First-principles data

1. Sr2Sb2O7 weberite: derived from a search for surface states (r2SCAN) semi-local surface gap normalised to the bulk value, E_g,surf/E_g,bulk 62 %
2. MgAg6Zn6(11-20) slab (R-3): r2SCAN workfunction 4.47 eV
3. Mn2FeGe (F-43m): r2SCAN calculated energy gap 0.00 eV
4. Na2CdSiO4 (I-42m): r2SCAN density ρ 3.85 g/cm3, ΔE vs. competing phases 46 meV atom⁻¹, cohesive energy (E_coh) 4.59 eV atom⁻¹
5. Zr2NiAs (P21/m), (012) surface, no spin: r2SCAN surface energy per unit area 1.51 J/m²
6. RhCu6 (R-3m): r2SCAN calculated energy gap 0.00 eV
7. Ga2AlTe3 (C2/m): r2SCAN density ρ 4.66 g/cm3, ΔE vs. competing phases -1 meV atom⁻¹, cohesive energy (E_coh) 3.14 eV atom⁻¹
8. Fe8Co2Ge (C2/m): r2SCAN density ρ 8.26 g/cm3, ΔE vs. competing phases 21 meV atom⁻¹, cohesive energy (E_coh) 4.70 eV atom⁻¹, density of states at the Fermi level 0.54 per eV per atom
9. Sc6Zr2N (C2/c): r2SCAN max. atomic moment 0.23 μ_B, magnetization 0.18 T, Fermi-level spin polarization magnitude 6 %, energy gain of the FM state over the most stable alternative spin configuration 5 meV per magnetic atom
10. BiInS2 (R-3m): r2SCAN ΔE_f -0.40 eV atom⁻¹
11. MgHgTe2(102) slab (I-42d): r2SCAN+rVV10 surface energy per unit area 0.36 J/m²
12. La2ZnO4 (P42/ncm): r2SCAN ΔE_f -3.05 eV atom⁻¹
13. SiTeS (P21/c): DD-r2SCANH with spin-orbit coupling energy by which the lowest direct gap exceeds the band gap with the DD-r2SCANH functional 0.09 eV
14. BiGa7Al24N32 (Cm): r2SCANh calculated fundamental gap including spin–orbit effects 2.69 eV, density ρ 4.31 g/cm3, ΔE vs. competing phases 74 meV atom⁻¹
15. Y9In3N2 (P-3m1): r2SCAN+rVV10 density ρ 5.78 g/cm3, ΔE vs. competing phases 42 meV atom⁻¹, cohesive energy (E_coh) 4.98 eV atom⁻¹, density of states at the Fermi level 0.63 per eV per atom
16. Tb2Co2Al(011) slab (Immm): r2SCAN surface energy per unit area 1.40 J/m²